DFT results

Cr4 Fe1 Ta5 (space group P4/mmm); r2SCAN meta-GGA; plasma frequency ω_p: 4.33 eV; rms band velocity at the Fermi level: 4.06 ×10⁵ m/s; ρλ: 11.5 ×10⁻¹⁶ Ω m²; minimum plasma frequency: 2.28 eV; plasma frequency along the direction where it is highest: 5.05 eV; product of resistivity and electron mean free path along the most favourable axis: 8.40 ×10⁻¹⁶ Ω m²
Fe1 Ge2 Mn1 Sc2 (space group Ibam); r2SCAN meta-GGA; plasma frequency ω_p: 1.65 eV; rms band velocity at the Fermi level: 2.27 ×10⁵ m/s; ρλ: 46.2 ×10⁻¹⁶ Ω m²; minimum plasma frequency: 1.07 eV; plasma frequency along the direction where it is highest: 1.94 eV; product of resistivity and electron mean free path along the most favourable axis: 34.9 ×10⁻¹⁶ Ω m²
Y3Mg3PdPtCu (space group P-6); r2SCAN meta-GGA; plasma frequency ω_p: 3.59 eV; rms band velocity at the Fermi level: 3.72 ×10⁵ m/s; ρλ: 15.9 ×10⁻¹⁶ Ω m²; minimum plasma frequency: 2.79 eV; plasma frequency along the direction where it is highest: 4.81 eV; product of resistivity and electron mean free path along the most favourable axis: 8.83 ×10⁻¹⁶ Ω m²
Au3 La4 Pt1 (space group Pmm2); r2SCAN meta-GGA; plasma frequency ω_p: 4.11 eV; rms band velocity at the Fermi level: 4.58 ×10⁵ m/s; ρλ: 14.2 ×10⁻¹⁶ Ω m²; minimum plasma frequency: 3.78 eV; plasma frequency along the direction where it is highest: 4.41 eV; product of resistivity and electron mean free path along the most favourable axis: 13.1 ×10⁻¹⁶ Ω m²
Co14 Fe1 Zn1 (space group Amm2); r2SCAN meta-GGA; plasma frequency ω_p: 5.44 eV; rms band velocity at the Fermi level: 3.83 ×10⁵ m/s; ρλ: 10.6 ×10⁻¹⁶ Ω m²; minimum plasma frequency: 5.35 eV; plasma frequency along the direction where it is highest: 5.53 eV; product of resistivity and electron mean free path along the most favourable axis: 9.64 ×10⁻¹⁶ Ω m²
In2 Sc5 Zr1 (space group Pbam); r2SCAN meta-GGA; plasma frequency ω_p: 2.30 eV; rms band velocity at the Fermi level: 2.57 ×10⁵ m/s; ρλ: 26.8 ×10⁻¹⁶ Ω m²; minimum plasma frequency: 2.09 eV; plasma frequency along the direction where it is highest: 2.50 eV; product of resistivity and electron mean free path along the most favourable axis: 23.0 ×10⁻¹⁶ Ω m²
Bi3 In1 Te4 (space group I4/mmm); r2SCAN+rVV10; plasma frequency ω_p: 6.21 eV; rms band velocity at the Fermi level: 9.63 ×10⁵ m/s; ρλ: 13.6 ×10⁻¹⁶ Ω m²; minimum plasma frequency: 5.43 eV; plasma frequency along the direction where it is highest: 6.57 eV; product of resistivity and electron mean free path along the most favourable axis: 12.5 ×10⁻¹⁶ Ω m²
Co1 Ti2 Zr1 (space group Cmcm); r2SCAN meta-GGA; plasma frequency ω_p: 3.30 eV; rms band velocity at the Fermi level: 2.81 ×10⁵ m/s; ρλ: 14.2 ×10⁻¹⁶ Ω m²; minimum plasma frequency: 2.79 eV; plasma frequency along the direction where it is highest: 4.00 eV; product of resistivity and electron mean free path along the most favourable axis: 10.9 ×10⁻¹⁶ Ω m²
Ga3 Sc4 Sn1 (space group Imm2); r2SCAN meta-GGA; plasma frequency ω_p: 2.68 eV; rms band velocity at the Fermi level: 2.77 ×10⁵ m/s; ρλ: 21.1 ×10⁻¹⁶ Ω m²; minimum plasma frequency: 2.28 eV; plasma frequency along the direction where it is highest: 3.23 eV; product of resistivity and electron mean free path along the most favourable axis: 15.2 ×10⁻¹⁶ Ω m²
Fe4 Pt1 Ti1 (space group F4̄3m); r2SCAN meta-GGA; plasma frequency ω_p: 2.99 eV; rms band velocity at the Fermi level: 1.99 ×10⁵ m/s; ρλ: 16.3 ×10⁻¹⁶ Ω m²; current spin polarization: 55 %
Al1 Ca1 Mg1 (space group Pmmn); r2SCAN meta-GGA; plasma frequency ω_p: 4.12 eV; rms band velocity at the Fermi level: 6.43 ×10⁵ m/s; ρλ: 20.5 ×10⁻¹⁶ Ω m²; minimum plasma frequency: 1.57 eV; plasma frequency along the direction where it is highest: 5.70 eV; product of resistivity and electron mean free path along the most favourable axis: 12.4 ×10⁻¹⁶ Ω m²
Ca1 La3 O12 Rh4 (space group Pm); r2SCAN meta-GGA; plasma frequency ω_p: 1.04 eV; rms band velocity at the Fermi level: 1.19 ×10⁵ m/s; ρλ: 58.8 ×10⁻¹⁶ Ω m²; minimum plasma frequency: 0.73 eV; plasma frequency along the direction where it is highest: 1.36 eV; product of resistivity and electron mean free path along the most favourable axis: 38.1 ×10⁻¹⁶ Ω m²
Ag1 Br6 Pb1 Tl2 (space group P2₁/c); r2SCAN+rVV10; plasma frequency ω_p: 1.75 eV; rms band velocity at the Fermi level: 3.98 ×10⁵ m/s; ρλ: 65.5 ×10⁻¹⁶ Ω m²; minimum plasma frequency: 1.34 eV; plasma frequency along the direction where it is highest: 2.02 eV; product of resistivity and electron mean free path along the most favourable axis: 56.0 ×10⁻¹⁶ Ω m²
ThCr2Si2-type SrRh₂As₂; r2SCAN meta-GGA; plasma frequency ω_p: 4.07 eV; rms band velocity at the Fermi level: 4.59 ×10⁵ m/s; ρλ: 14.8 ×10⁻¹⁶ Ω m²; minimum plasma frequency: 3.91 eV; plasma frequency along the direction where it is highest: 4.15 eV; product of resistivity and electron mean free path along the most favourable axis: 13.9 ×10⁻¹⁶ Ω m²
B2 MgTl; r2SCAN meta-GGA; plasma frequency ω_p: 9.64 eV; rms band velocity at the Fermi level: 15.6 ×10⁵ m/s; ρλ: 8.64 ×10⁻¹⁶ Ω m²
Ti5VC3 (space group C2/m); r2SCAN meta-GGA; plasma frequency ω_p: 3.04 eV; rms band velocity at the Fermi level: 2.79 ×10⁵ m/s; ρλ: 15.8 ×10⁻¹⁶ Ω m²; minimum plasma frequency: 2.76 eV; plasma frequency along the direction where it is highest: 3.38 eV; product of resistivity and electron mean free path along the most favourable axis: 12.3 ×10⁻¹⁶ Ω m²
W3Fe (space group Cmmm); r2SCAN meta-GGA; plasma frequency ω_p: 5.56 eV; rms band velocity at the Fermi level: 5.98 ×10⁵ m/s; ρλ: 10.6 ×10⁻¹⁶ Ω m²; minimum plasma frequency: 3.24 eV; plasma frequency along the direction where it is highest: 6.60 eV; product of resistivity and electron mean free path along the most favourable axis: 8.03 ×10⁻¹⁶ Ω m²
CrFeSb4 (space group P2/m); r2SCAN meta-GGA; plasma frequency ω_p: 1.70 eV; rms band velocity at the Fermi level: 2.00 ×10⁵ m/s; ρλ: 41.8 ×10⁻¹⁶ Ω m²; minimum plasma frequency: 1.08 eV; plasma frequency along the direction where it is highest: 2.37 eV; product of resistivity and electron mean free path along the most favourable axis: 26.6 ×10⁻¹⁶ Ω m²
Ag1 Sn3 Sr2 (space group Fmmm); r2SCAN meta-GGA; plasma frequency ω_p: 1.84 eV; rms band velocity at the Fermi level: 4.10 ×10⁵ m/s; ρλ: 62.5 ×10⁻¹⁶ Ω m²; minimum plasma frequency: 1.36 eV; plasma frequency along the direction where it is highest: 2.24 eV; product of resistivity and electron mean free path along the most favourable axis: 42.4 ×10⁻¹⁶ Ω m²
Ge1 Hf2 Ir1 (space group P2₁/m); r2SCAN meta-GGA; plasma frequency ω_p: 3.94 eV; rms band velocity at the Fermi level: 4.06 ×10⁵ m/s; ρλ: 14.6 ×10⁻¹⁶ Ω m²; minimum plasma frequency: 3.30 eV; plasma frequency along the direction where it is highest: 4.83 eV; product of resistivity and electron mean free path along the most favourable axis: 11.1 ×10⁻¹⁶ Ω m²
Cu1 Sc3 Zn1 (space group Cmcm); r2SCAN meta-GGA; plasma frequency ω_p: 3.18 eV; rms band velocity at the Fermi level: 3.39 ×10⁵ m/s; ρλ: 17.8 ×10⁻¹⁶ Ω m²; minimum plasma frequency: 0.92 eV; plasma frequency along the direction where it is highest: 3.87 eV; product of resistivity and electron mean free path along the most favourable axis: 12.3 ×10⁻¹⁶ Ω m²
Al5 V1 (space group P6₃22); r2SCAN meta-GGA; plasma frequency ω_p: 2.49 eV; rms band velocity at the Fermi level: 2.69 ×10⁵ m/s; ρλ: 24.3 ×10⁻¹⁶ Ω m²; minimum plasma frequency: 2.21 eV; plasma frequency along the direction where it is highest: 2.61 eV; product of resistivity and electron mean free path along the most favourable axis: 22.6 ×10⁻¹⁶ Ω m²
HfNb5 (space group Cmmm); r2SCAN meta-GGA; plasma frequency ω_p: 6.21 eV; rms band velocity at the Fermi level: 4.55 ×10⁵ m/s; ρλ: 6.32 ×10⁻¹⁶ Ω m²; minimum plasma frequency: 5.72 eV; plasma frequency along the direction where it is highest: 7.00 eV; product of resistivity and electron mean free path along the most favourable axis: 4.92 ×10⁻¹⁶ Ω m²
Au1 Ba4 Zn2 (space group Cmcm); r2SCAN meta-GGA; plasma frequency ω_p: 1.88 eV; rms band velocity at the Fermi level: 2.55 ×10⁵ m/s; ρλ: 40.7 ×10⁻¹⁶ Ω m²; minimum plasma frequency: 1.21 eV; plasma frequency along the direction where it is highest: 2.23 eV; product of resistivity and electron mean free path along the most favourable axis: 32.3 ×10⁻¹⁶ Ω m²
Cu1 In1 Pt14 (space group Amm2); r2SCAN meta-GGA; plasma frequency ω_p: 4.72 eV; rms band velocity at the Fermi level: 3.19 ×10⁵ m/s; ρλ: 8.19 ×10⁻¹⁶ Ω m²; minimum plasma frequency: 2.62 eV; plasma frequency along the direction where it is highest: 5.70 eV; product of resistivity and electron mean free path along the most favourable axis: 5.86 ×10⁻¹⁶ Ω m²
WRuRhIr (space group Pmmm); r2SCAN meta-GGA; plasma frequency ω_p: 5.76 eV; rms band velocity at the Fermi level: 6.77 ×10⁵ m/s; ρλ: 10.7 ×10⁻¹⁶ Ω m²; minimum plasma frequency: 5.51 eV; plasma frequency along the direction where it is highest: 6.14 eV; product of resistivity and electron mean free path along the most favourable axis: 9.55 ×10⁻¹⁶ Ω m²
Au1 Ca3 (space group Cmcm); r2SCAN meta-GGA; plasma frequency ω_p: 3.68 eV; rms band velocity at the Fermi level: 4.58 ×10⁵ m/s; ρλ: 17.9 ×10⁻¹⁶ Ω m²; minimum plasma frequency: 3.21 eV; plasma frequency along the direction where it is highest: 4.08 eV; product of resistivity and electron mean free path along the most favourable axis: 14.9 ×10⁻¹⁶ Ω m²
Co6NiPd (space group C2/m); r2SCAN meta-GGA; plasma frequency ω_p: 6.31 eV; rms band velocity at the Fermi level: 5.38 ×10⁵ m/s; ρλ: 8.56 ×10⁻¹⁶ Ω m²; minimum plasma frequency: 6.10 eV; plasma frequency along the direction where it is highest: 6.43 eV; product of resistivity and electron mean free path along the most favourable axis: 8.01 ×10⁻¹⁶ Ω m²
In2 Ni9 Zr1 (space group R3̄m); r2SCAN meta-GGA; plasma frequency ω_p: 3.22 eV; rms band velocity at the Fermi level: 2.54 ×10⁵ m/s; ρλ: 13.5 ×10⁻¹⁶ Ω m²; minimum plasma frequency: 3.14 eV; plasma frequency along the direction where it is highest: 3.38 eV; product of resistivity and electron mean free path along the most favourable axis: 11.5 ×10⁻¹⁶ Ω m²
Mo1 Nb3 Ru2 (space group Cmmm); r2SCAN meta-GGA; plasma frequency ω_p: 4.45 eV; rms band velocity at the Fermi level: 4.38 ×10⁵ m/s; ρλ: 12.5 ×10⁻¹⁶ Ω m²; minimum plasma frequency: 3.32 eV; plasma frequency along the direction where it is highest: 4.99 eV; product of resistivity and electron mean free path along the most favourable axis: 9.68 ×10⁻¹⁶ Ω m²
Sm4Mg7Ge6 (space group C2/m); r2SCAN meta-GGA; plasma frequency ω_p: 2.23 eV; rms band velocity at the Fermi level: 3.22 ×10⁵ m/s; ρλ: 35.2 ×10⁻¹⁶ Ω m²; minimum plasma frequency: 1.66 eV; plasma frequency along the direction where it is highest: 2.75 eV; product of resistivity and electron mean free path along the most favourable axis: 24.7 ×10⁻¹⁶ Ω m²
RhCu2Au (space group P4/mmm); r2SCAN meta-GGA; plasma frequency ω_p: 4.80 eV; rms band velocity at the Fermi level: 3.94 ×10⁵ m/s; ρλ: 9.88 ×10⁻¹⁶ Ω m²; minimum plasma frequency: 3.77 eV; plasma frequency along the direction where it is highest: 5.23 eV; product of resistivity and electron mean free path along the most favourable axis: 8.38 ×10⁻¹⁶ Ω m²